First-principles data

β-Al0.25In0.25Ga1.5O3/β-Al0.25Ga1.75O3 on β-Ga2O3(001) / a dielectric-dependent hybrid + spin-orbit coupling / conduction band offset E_c(β-Al0.25Ga1.75O3) − E_c(β-Al0.25In0.25Ga1.5O3) 0.195 eV / theoretical E_g(β-Al0.25In0.25Ga1.5O3) 5.04 eV / theoretical E_g(β-Al0.25Ga1.75O3) 5.23 eV
In0.1875Al0.8125P/GaP on GaP(001) / HSE06 + spin-orbit coupling / conduction band offset E_c(GaP) − E_c(In0.1875Al0.8125P) 0.529 eV / valence band offset E_v(In0.1875Al0.8125P) − E_v(GaP) -0.383 eV / theoretical E_g(In0.1875Al0.8125P) 2.07 eV / theoretical E_g(GaP) 2.22 eV
F-43m BP(110) grown on P4/nmm LaOF(100) / r²SCAN+rVV10 / interfacial work of separation 0.334 J/m^2 / shortest distance across the interface 3.16 Å / potential step due to the interface dipole 0.467 eV
junction between AlSb and InxAl1−xAs (x = 0.8125), coherently strained to (001)-oriented InAs0.625P0.375 / HSE06 + spin-orbit coupling / conduction band offset E_c(In0.8125Al0.1875As) − E_c(AlSb) -1.01 eV / valence band offset E_v(AlSb) − E_v(In0.8125Al0.1875As) 0.425 eV / theoretical E_g(AlSb) 1.30 eV / theoretical E_g(In0.8125Al0.1875As) 0.711 eV
HfSi2 contact on Si(001), with interfacial Te / r²SCAN with HSE06 band edges (remark: this method failed a lab check: a barrier's change on adding atoms) / Schottky barrier height for electrons 0.242 eV / Schottky barrier height for holes 0.877 eV
F-43m GaSb(110) on I41/amd HfSiO4(100) / r²SCAN+rVV10 / interfacial work of separation 0.686 J/m^2 / shortest distance across the interface 2.06 Å / potential step due to the interface dipole 0.00812 eV
P4/mmm MnPd(001) grown on P41212 MgAs4(101) / r²SCAN+rVV10 (remark: this method failed a lab check: work of separation) / interfacial work of separation 1.95 J/m^2
P4/nmm PrOI(001) on P63/m Si3N4(10-10) / r²SCAN+rVV10 with HSE06 band edges (remark: 4f levels left out) / valence band offset E_v(PrOI) − E_v(Si3N4) -0.629 eV / conduction band offset E_c(PrOI) − E_c(Si3N4) -2.10 eV
Fm-3m CaO(100) on P-3m1 CaMg2Sb2(0001) / r²SCAN+rVV10 / interfacial work of separation 0.780 J/m^2 / shortest distance across the interface 2.03 Å / potential step due to the interface dipole -1.57 eV
Fm-3m MgS(100) grown on Fm-3m LiF(100) / r²SCAN+rVV10 / interfacial work of separation 0.300 J/m^2 / shortest distance across the interface 2.13 Å / potential step due to the interface dipole 1.60 eV
P4/nmm Ta2Se(001) grown on Pn-3m Ag2O(100) / r²SCAN+rVV10 / shortest distance across the interface 2.88 Å / potential step due to the interface dipole -0.747 eV
Fm-3m Au(111)/Cmcm La3TaO7(110) Schottky contact / r²SCAN+rVV10 with HSE06 band edges (remark: this method failed a lab check: a barrier's change between two metals on one substrate) / Schottky barrier height for electrons 3.07 eV / Schottky barrier height for holes 1.86 eV
interface between AlTi and a-ZrO2 / r²SCAN with HSE06 band edges (remark: a learned potential made the glass; doubtful) / Schottky barrier height for holes 4.13 eV
junction between AlAs and AlxGa1−xAs (x = 0.4375), coherently strained to (001)-oriented GaAs / HSE06 + spin-orbit coupling / conduction band offset E_c(Al0.4375Ga0.5625As) − E_c(AlAs) 0.278 eV / valence band offset E_v(AlAs) − E_v(Al0.4375Ga0.5625As) -0.334 eV / theoretical E_g(AlAs) 1.97 eV / theoretical E_g(Al0.4375Ga0.5625As) 1.92 eV
Pm-3m YbHg(100) grown on Fm-3m LaS(100) / r²SCAN+rVV10 / interfacial work of separation 1.19 J/m^2 / shortest distance across the interface 3.10 Å / contact potential V_c 2.00 eV
I4/mmm Hf3Te2(001)/Pa-3 FeS2(100) Schottky contact / r²SCAN+rVV10 with HSE06 band edges (remark: this method failed a lab check: a barrier's change between two metals on one substrate) / Schottky barrier height for electrons 0.205 eV / Schottky barrier height for holes 2.03 eV
Fm-3m SnTe(100) grown on C2/m As2Te3(201) / r²SCAN+rVV10 / interfacial work of separation 0.323 J/m^2 / shortest distance across the interface 3.11 Å / potential step due to the interface dipole -0.169 eV
6H SiC(0001)B on P42/nmc HfO2(101) / r²SCAN+rVV10 / interfacial work of separation 2.25 J/m^2 / shortest distance across the interface 1.47 Å / potential step due to the interface dipole 0.927 eV
Fm-3m Au(111)/P-3m1 BaMg2P2(0001) Schottky contact / r²SCAN+rVV10 with HSE06 band edges (remark: this method failed a lab check: a barrier's change between two metals on one substrate) / Schottky barrier height for electrons 0.758 eV / Schottky barrier height for holes 0.998 eV
Pnma SrZrO3(010) grown on P-4m2 Ga2AsP(100) [zincblende (110)] / r²SCAN+rVV10 / interfacial work of separation 1.02 J/m^2 / shortest distance across the interface 1.92 Å / potential step due to the interface dipole -1.43 eV
I41/amd SrCu2O2(100) on a P21/c TaON(100) substrate / r²SCAN+rVV10 with HSE06 band edges / valence band offset E_v(SrCu2O2) − E_v(TaON) 1.85 eV / conduction band offset E_c(SrCu2O2) − E_c(TaON) 1.87 eV
Fm-3m Pt(111) on Pna21 BeSiN2(010), fit 3 / r²SCAN+rVV10 / shortest distance across the interface 2.09 Å / potential step due to the interface dipole 0.856 eV
F-43m GaAs(110) grown on F-43m SiGe(110) / r²SCAN+rVV10 / interfacial work of separation 2.37 J/m^2 / shortest distance across the interface 2.38 Å / potential step due to the interface dipole -0.253 eV
Fd-3m Ge(100) grown on C2/m BiSe2(100) / r²SCAN+rVV10 / interfacial work of separation 1.33 J/m^2 / shortest distance across the interface 2.43 Å / potential step due to the interface dipole -1.18 eV
D03 Fe3Ga (Fm-3m) / r²SCAN / magnetization M 1.9 Bohr magnetons per atom
I-42d CuInSe2(110) grown on Aea2 Si2CN4(100) / r²SCAN+rVV10 / interfacial work of separation 0.790 J/m^2 / shortest distance across the interface 1.90 Å / potential step due to the interface dipole -0.713 eV
vertical MoxW1−xS2 (x = 0.75)/PtSeS heterostructure of monolayers / r²SCAN+rVV10 with HSE06 band edges / conduction band offset E_c(Mo0.75W0.25S2) − E_c(PtSeS) 0.517 eV
Fm-3m Rh(111) on P-3m1 SrMg2N2(0001) / r²SCAN+rVV10 with HSE06 band edges (remark: this method failed a lab check: a barrier's change between two metals on one substrate) / Schottky barrier height for electrons 2.07 eV / Schottky barrier height for holes 0.877 eV
Im-3m Nb(110) grown on Pbam Ti9Se2(010) / r²SCAN+rVV10 / interfacial work of separation 3.08 J/m^2 / shortest distance across the interface 2.56 Å / contact potential V_c 0.607 eV
Mg3MoO6 (R-3), (11-20) face / r²SCAN / specific surface energy 1.0 J/m^2
junction between GaN and In0.125Al0.125Ga0.75N, coherently strained to (10−10)-oriented GaN / HSE06 + spin-orbit coupling / conduction band offset E_c(In0.125Al0.125Ga0.75N) − E_c(GaN) -0.188 eV / theoretical E_g(GaN) 3.22 eV / theoretical E_g(In0.125Al0.125Ga0.75N) 2.96 eV
P63/mmc WS2(0001) grown on P-3m1 Ge2Sb2Te5(0001) / r²SCAN+rVV10 / interfacial work of separation 0.275 J/m^2 / shortest distance across the interface 3.54 Å / potential step due to the interface dipole 0.0727 eV